{"formula": "hexagonal NaO2Ta", "sg": "P6_3/mmc", "xc": "DFT-r2SCAN", "m_e* (∥ ab) [m_0]": 2.0, "electron effective mass along [001] [m_0]": 0.80}
{"formula": "tetragonal C2MoY2", "sg": "P4_2/mnm", "xc": "DFT-r2SCAN", "mean net atomic charge of Y from Bader analysis [e]": 1.57, "mean net atomic charge of Mo from Bader analysis [e]": 0.66, "mean net atomic charge of C from Bader analysis [e]": -1.90}
{"formula": "monoclinic La4PdRu", "sg": "C2/c", "case": "99Ru Mössbauer spectrum", "xc": "DFT-r2SCAN", "δ(Ru) relative to metallic Ru [mm/s]": 0.12, "quadrupole coupling eQV_zz at the Ru site [mm/s]": 0.87, "main component V_zz of the EFG tensor at Ru [×10²¹ V/m²]": 11.2, "η_Q(Ru)": 0.35}
{"formula": "triclinic O11Sb2Sr6", "sg": "P1", "xc": "r²SCAN with spin–orbit coupling", "SOC-corrected r2SCAN band gap [eV]": 3.29}